| Formula | Symmetry | Functional | Magnetization M [Bohr magnetons per atom] |
|---|---|---|---|
| GaGe14O32V | Cmmm, orthorhombic | r2SCAN+rVV10 | 0.00 |
| Cs2Li2TiO4 | Ibam | r2SCAN | 0.00 |